First-principles data

| Crystal | Symmetry | System | Method | Chemical isomer shift of neptunium with respect to NpAl2 [mm/s] |
|---|---|---|---|---|
| KMnNpTe3 | P21/m, No. 11 | 237Np Mössbauer spectrum | r2SCAN+rVV10 | 22 |